Computed values

OsOCl<sub>2</sub> (Immm, orthorhombic); r²SCAN+rVV10; distance to the convex hull: 0.0 meV per atom; energy of cohesion: 4.40 eV atom⁻¹; crystallographic density D<sub>x</sub>: 6.32 g/cm³; atomization energy per atom with SOC: 4.30 eV atom⁻¹
TlSe-type InGaSe<sub>2</sub> (I4/mcm, tetragonal); r²SCAN+rVV10; formation enthalpy: -0.58 eV atom⁻¹
YCrTeO<sub>6</sub> (P-31c, trigonal); r²SCAN+U; mean phonon frequency ⟨ω⟩ for Y atoms: 170 cm⁻¹; mean phonon frequency ⟨ω⟩ for Cr atoms: 332 cm⁻¹; mean phonon frequency ⟨ω⟩ for Te atoms: 262 cm⁻¹; mean phonon frequency ⟨ω⟩ for O atoms: 471 cm⁻¹
Zn<sub>3</sub>BeS<sub>4</sub> (I-42m, tetragonal), hole carriers; r²SCAN with spin–orbit coupling; 900 K Seebeck coefficient when doped to 1e+18 carriers per cubic centimeter: 746 uV/K; 900 K Seebeck coefficient when doped to 1e+19 carriers per cubic centimeter: 548 uV/K; 900 K Seebeck coefficient when doped to 1e+20 carriers per cubic centimeter: 351 uV/K; 900 K Seebeck coefficient when doped to 1e+21 carriers per cubic centimeter: 168 uV/K
lanthana (R-3c, rhombohedral), electrons in the conduction band; HSE06 with spin–orbit coupling; 600 K Seebeck coefficient when doped to 1e+18 carriers per cubic centimeter: -517 uV/K; 600 K Seebeck coefficient when doped to 1e+19 carriers per cubic centimeter: -322 uV/K; 600 K Seebeck coefficient when doped to 1e+20 carriers per cubic centimeter: -149 uV/K; 600 K Seebeck coefficient when doped to 1e+21 carriers per cubic centimeter: -91 uV/K
AuGaSe<sub>2</sub> (P4<sub>2</sub>/m, tetragonal), electrons in the conduction band; r²SCAN with spin–orbit coupling; maximum power factor divided by relaxation time at 300 K: 4.3 ×10¹⁰ W/(m K² s); maximum power factor divided by relaxation time at 600 K: 15 ×10¹⁰ W/(m K² s); maximum power factor divided by relaxation time at 900 K: 30 ×10¹⁰ W/(m K² s)
Ce(AsO<sub>4</sub>)F (Pnma, orthorhombic); r²SCAN with spin–orbit coupling; ratio of electrical conductivity to relaxation time at 900 K without doping: 0.00020 ×10¹⁸ per Ω m s
K<sub>4</sub>BeP<sub>2</sub> (R-3m, rhombohedral); r²SCAN+rVV10; frequency of the highest phonon mode: 900 cm⁻¹; highest LO phonon frequency at Γ: 900 cm⁻¹; average phonon frequency: 182 cm⁻¹; Debye temperature θ<sub>D</sub> from the average phonon frequency: 350 K; maximum phonon gap: 487 cm⁻¹; phonon zero-point energy E<sub>ZP</sub>: 33.9 meV per atom
MnTiV<sub>2</sub>O<sub>6</sub> (P1, triclinic); r²SCAN+U; ferroelectric switching barrier (upper bound): 280 meV per atom
SrBi<sub>2</sub>HfO<sub>6</sub> (R3, rhombohedral); r2SCAN meta-GGA; optical dielectric constant: 5.02; ionic contribution to the dielectric constant: 29.2; refractive index (RI): 2.24; birefringence δ: 0.066; R (below E<sub>g</sub>): 0.147; electronic polarizability: 21.5 Å³ per formula unit
Bi<sub>4</sub>O<sub>4</sub>Se<sub>3</sub> (Amm2, orthorhombic); r2SCAN meta-GGA; n<sub>a</sub>: 3.730; n<sub>b</sub>: 3.256; refractive index for light polarized along the c axis: 2.953
TlLuS<sub>2</sub> (R-3m, rhombohedral); HSE06 with spin–orbit coupling; intrinsic a-axis conductivity per unit relaxation time (σ<sub>a</sub>/τ) at T = 900 K: 0.00026 ×10¹⁸ per Ω m s; intrinsic c-axis conductivity normalised by the relaxation time τ at 900 K: 0.00061 ×10¹⁸ per Ω m s
Ba<sub>6</sub>TeSe<sub>5</sub> (C2/m, monoclinic), evaluated at temperature T = 600 K; r²SCAN+rVV10; ω at 50% κ<sub>ph</sub> accumulation: 42 cm⁻¹; ω at 90% κ<sub>ph</sub> accumulation: 85 cm⁻¹
HoAgSn (P63mc); r²SCAN with spin–orbit coupling (remark: The undoped crystal's own electrons and holes change the coefficient by 10 μV/K or more up to 10²⁰ per cm³ at 300 K, up to 10²⁰ at 600 K and up to 10²¹ at 900 K, and the second set's often at heavier doping and lower temperature too. Those values, of which some even have their sign reversed, hang on the overlap, and on giving electrons and holes the same relaxation time. r2SCAN can close a real gap. In the DFT code and without spin-orbit coupling, HSE06 gives these bands no gap); undoped thermopower S at 300 K with relaxation time inversely proportional to the DOS: 7 uV/K; undoped thermopower S at 600 K with relaxation time inversely proportional to the DOS: 15 uV/K; undoped thermopower S at 900 K with relaxation time inversely proportional to the DOS: 17 uV/K
Cr4SnSe8 (F-43m); r2SCAN meta-GGA (remark: may be too low, without LO-TO splitting); frequency of the highest phonon mode: 289 cm⁻¹
ScInS<sub>2</sub> (R3m, rhombohedral); r2SCAN meta-GGA (remark: signs depend on the cell's orientation); ionic part of the EO coefficient r<sub>33</sub>: 22.7 pm/V; ionic part of the EO coefficient r<sub>13</sub>: 7.42 pm/V; ionic part of the EO coefficient r<sub>22</sub>: -4.90 pm/V; ionic part of the EO coefficient r<sub>51</sub>: -1.68 pm/V